| Compound | System | Theory | Remark | Bond length d(C-H) [Å] | C-C bond distance [Å] | z − z(top heavy atom of the adsorbate-free surface) [Å] |
|---|---|---|---|---|---|---|
| fluorinated (001)-oriented m-HfO<sub>2</sub> slab with 7.6 bridge-bonded F atoms per nm² | C atom (bonded to 3 H and C; one of 2 alike) of intact adsorbed acetylacetone (enol), adsorbed at a surface density of 0.95 × 10¹⁴ per cm² | r2SCAN+rVV10 | one of several forms of this termination; the surface is metastable, as it has a lower form | 1.09 | 1.49 | 2.1 |